Computed values

Ca2MnTaO6 (space group No. 2) / r2SCAN+U / calculated band gap: 1.28 eV
zinc-blende copper(I) bromide, structure from r2SCAN relaxation / G0W0 from r2SCAN / calculated band gap: 2.45 eV [measured: band gap 3.08 eV (γ, 0 K, direct)]
SrCeN2 (space group No. 166) / GW (G0W0 from r2SCAN) / calculated band gap: 1.87 eV
CsCaFe2Cl8 (space group No. 12) / HSE06 hybrid DFT / calculated band gap: 0.25 eV
lanthanum copper oxytelluride (space group No. 129), structure from r2SCAN relaxation / G0W0 from HSE06 / calculated band gap: 2.74 eV [measured: band gap 2.4 eV (indirect)]
Na2CeBiSe4 (space group No. 10) / HSE06 hybrid DFT / calculated band gap: 2.17 eV
Ag2BeGeO4 (space group No. 82) / GW (G0W0 from r2SCAN) / calculated band gap: 2.87 eV
K3Sc2NpSe6 (space group C2/m) / HSE06 hybrid DFT / calculated band gap: 1.63 eV